DFT results

- fluorite CaF2, substitutional gold on the calcium site: r2SCAN Bader charge of the Au atom (defect charge +3) 2.17 e, Bader charge of the Au atom (defect charge 0) 1.23 e, Bader charge of the Au atom (defect charge -1) 0.69 e, Bader charge of the Au atom (defect charge -3) -0.68 e
- 3C-SiC (space group F-43m), interstitial Au: r2SCAN (remark: the guest may have taken a host atom's site; this charge state isn't settled) Bader charge of the Au atom (defect charge +3) 0.06 e
- tetragonal BaO3Ti (space group P4mm), substitutional gold on the titanium site: r2SCAN (remark: the perfect host is probably unstable at 0 K) Bader charge of the Au atom (defect charge +1) 1.68 e, Bader charge of the Au atom (defect charge -1) 1.23 e, Bader charge of the Au atom (defect charge -2) 0.95 e, Bader charge of the Au atom (defect charge -3) 0.60 e